DFT results

isolated Nb adatom on W(100) by transition-state theory on RPBE with r2SCAN+rVV10's prefactor (remark: the same calculation in r2SCAN+rVV10 missed its lab check on barriers) -> hop frequency per pathway in the easiest direction at 25 °C 7.9e-15 s⁻¹, hop frequency per pathway in the easiest direction at 100 °C 1.8e-09 s⁻¹, hop frequency per pathway in the easiest direction at 250 °C 0.0024 s⁻¹, hop frequency per pathway in the easiest direction at 400 °C 5.9 s⁻¹